Calculated properties

* Zr$_{2}$Al$_{2}$O$_{7}$ glass, one H2 molecule, at one cell's bottleneck, in a ring of 3 Al, 1 Zr and 4 O atoms, centred 1.64 Å from the nearest atom of the undisturbed glass, closest contact H to O 1.76 Å: transition-state theory on r²SCAN+rVV10 (remark: not checked against measurements; a learned potential made the glass; for the intact gas, which may also react with the glass; a lower path may be missing; uncertain by an order of magnitude or more; a real film may be far more permeable) log10 P at 25 °C for that cell (dilute-gas permeability P in mol/(m·s·Pa)) -54.4, log10 P at 200 °C for that cell (dilute-gas permeability P in mol/(m·s·Pa)) -39.4, log10 P at 400 °C for that cell (dilute-gas permeability P in mol/(m·s·Pa)) -31.8
* Si-terminated CoSi$_{2}$(111) under thermal ALD of CoSi$_{2}$ with Co(iPr-amd)2, SiCl$_{4}$ and H$_{2}$ pulses in that sequence, doses: 10 Pa for 2 s then 100 Pa for 10 s then 100 Pa for 10 s, with 5 s purges, iPr-amd: N,N'-diisopropylacetamidinate: a mean-field microkinetic model on rev-vdW-DF2 (worse than guessing on published processes) (remark: this model missed its lab check; growth from the precursor alone may be false; the precursor already loosens a ligand as it lands; the model has no sink for the precursor's carbon, so any that stays limits growth; saturation is unsure, as dense layers rebuild the surface; self-limited growth, off the film's composition, with solid C favoured; not yet steady; growth that counts as self-limited may still rise with the dose) net Co growth per cycle at 300 °C 4.3 atoms/nm²
* adsorbate-free NiAl(110), ordered monolayer of the carboxylic acid C11H5F17O2 (R-COOH → RCOO* + ½ H2, R = 1H,1H,2H,2H-perfluorodecyl), molecules packed at 3.46 per nm², 2 to a cell: optB88-vdW on rev-vdW-DF2 geometries (remark: not checked against measurements; noisy by about 0.05 eV) surface work function prior to functionalisation 4.90 eV
* protonolysis reaction RuCl₂(CO)₃(g) + N₂H₄(g) → Ru(NH₂NH)Cl(CO)₃(g) + HCl(g): ωB97M-V//ωB97X-D3(BJ) (remark: this method missed its lab check on activation energies) 298 K enthalpy of the transition structure for elementary step 1 of 2 on the singlet PES relative to infinitely separated reactants -34.3 kJ/mol